Calculated properties

the aqueous species Cu(C₄H₄O₆)(H₂O)₂⁻ (roughly seesaw, singlet, ligand bound by 2 alcohol OH, protonated at coordinated alcohol O ×2; ligand, in any protonation state: L-tartrate) was studied in B3LYP-D4/C-PCM with 12 explicit outer waters, where its mean bond length from Cu to the ligand's alcohol OH equals 2.452 Å, its average copper–water bond length equals 1.966 Å, its number of H-bonds donated by the solute to the outer waters equals 4 and its number of solute–outer water hydrogen bonds with the solute as acceptor equals 8.